Calculated properties

Task: estimate the r²SCAN result for CdZn3O4 [P3m1] (at 300 K).
Answer: 50% quantile of the κL-weighted phonon frequency distribution for a 100 nm grain size 92 cm⁻¹ and 90% quantile of the κL-weighted phonon frequency distribution for a 100 nm grain size 189 cm⁻¹

Task: estimate the r²SCAN result for BaSr₂GaO₄F [No. 140] (at a temperature of 300 K).
Answer: 50% quantile of the κL-weighted phonon frequency distribution for a 100 nm grain size 73 cm⁻¹ and 90% quantile of the κL-weighted phonon frequency distribution for a 100 nm grain size 253 cm⁻¹